Simulation summary

According to r2SCAN+rVV10, Ag8ZnIn24P16Te16 (space group Cm) (no spin) has a formation energy of -0.3 eV per atom.
According to r2SCANh, ordered MgSn0.125Ge0.875As1.5P0.5 (space group P1, triclinic) has a computed band gap of 1.9 eV.